[r2SCAN+rVV10] polar orthorhombic (Pca21) Hf0.5Zr0.5O2 with Si on 6.25% of the cation sites, clamped to the polar phase's (001) plane at -1% biaxial strain, in its own lowest orientation, one quasi-random Hf15Zr15Si2O64 cell (remark: not checked against measurements; the monoclinic phase is strongly distorted): energy relative to the monoclinic film = 20.7 meV per formula unit
[r2SCAN] silicon-doped tetragonal-phase ZrO2 (P42/nmc), doping level 6.25% of cation sites, clamped to the polar phase's (001) plane at 0% biaxial strain, in its own lowest orientation, one quasi-random Zr30Si2O64 cell (remark: the same calculation in r2SCAN+rVV10 missed its lab check; the tetragonal cell is distorted, and is tetragonal only on average): energy relative to the monoclinic film = -12.8 meV per formula unit